DFT-LDA predicts that LiAu₂ in Fd3̄m, No. 227 has a DOS near E_F (about ±0.4 eV) of 0.270 states/eV per atom. r²SCAN gives Hf6MnInBi in P-6 a DOS near E_F (about ±0.4 eV) of 0.869 states/eV per atom. r²SCAN predicts that zinc silicon phosphide in R3m, No. 160 has a DOS near E_F (about ±0.4 eV) of 0.113 states/eV per atom. HSE gives Cu₆InSn in P6̄m2, No. 187 (superlattice period 1 + 1) a DOS near E_F (about ±0.4 eV) of 0.220 states/eV per atom.